DFT results

PdSnS (P213); r2SCAN; frequency of the highest polar LO mode 296 1/cm